DFT results

Q: What does r2SCAN meta-GGA give for ClNa (+2.4% biaxial strain in the (110) plane, other dimensions held)?
A: The strain energy is 4.193 meV/atom and the average of the two in-plane principal stresses (tension taken as positive) is 1.452 GPa.

Q: What does r2SCAN meta-GGA give for ordered Mg₀.₄Zn₀.₆O (space group I4̄m2) (-3% biaxial strain in the (001) plane, other dimensions held)?
A: The strain energy is 21.97 meV/atom and the average of the two in-plane principal stresses (tension taken as positive) is -10.29 GPa.

Task: estimate the optPBE-vdW result for β-HgS (space group F4̄3m) (-0.5% uniaxial strain along [001]).
Answer: strain energy 0.044 meV/atom and axial stress under uniaxial loading (tensile positive) -0.082 GPa

Task: estimate the rVV10 result for GeS₄Sb₂ (space group R3̄m) (-2% biaxial strain in the (0001) plane).
Answer: strain energy 6.598 meV/atom and average of the two in-plane principal stresses (tension taken as positive) -2.255 GPa

Task: estimate the SevenNet-0 (machine-learned potential) result for ordered PbSe₀.₈Te₀.₂ (space group C2/m) (+1.5% uniaxial strain along [001], other dimensions held).
Answer: strain energy 1.197 meV/atom and axial stress under uniaxial loading (tensile positive) 0.808 GPa

Task: estimate the r²SCAN+SOC result for AgAlTe₂ (space group I4̄2d) (+0.8% uniaxial strain along [110]).
Answer: strain energy 0.285 meV/atom and axial stress under uniaxial loading (tensile positive) 0.372 GPa

Task: estimate the GFN1-xTB (tight binding) result for SiC (space group Cmmm) (+1.6% biaxial strain in the (001) plane, other dimensions held).
Answer: strain energy 6.729 meV/atom and average of the two in-plane principal stresses (tension taken as positive) 4.258 GPa

Q: What does r2SCAN meta-GGA give for Al₂AsGaP₂ (space group I4̄m2) (+1.5% biaxial strain in the (001) plane)?
A: The strain energy is 3.853 meV/atom and the average of the two in-plane principal stresses (tension taken as positive) is 1.949 GPa.

Q: What does r2SCAN meta-GGA give for ordered Sn₀.₀₆₂₅Ge₀.₇₅Si₀.₁₈₇₅ (space group P3m1) (+3% biaxial strain in the (0001) plane)?
A: The strain energy is 21.60 meV/atom and the average of the two in-plane principal stresses (tension taken as positive) is 4.770 GPa.

Q: What does DFT (PBEsol) give for ordered Mg₀.₅Zn₀.₅S₀.₇₅Te₀.₂₅ (space group Amm2) (-2.4% uniaxial strain along [010])?
A: The strain energy is 2.750 meV/atom and the axial stress under uniaxial loading (tensile positive) is -1.600 GPa.

Q: What does SCAN+rVV10 give for AlN (-1% uniaxial strain along [0001])?
A: The strain energy is 1.200 meV/atom and the axial stress under uniaxial loading (tensile positive) is -3.405 GPa.

Task: estimate the Tersoff (force field) result for ordered Ge₀.₇Si₀.₃ (space group R3m) (+2.4% biaxial strain in the (11-20) plane, other dimensions held).
Answer: strain energy 15.13 meV/atom and average of the two in-plane principal stresses (tension taken as positive) 4.392 GPa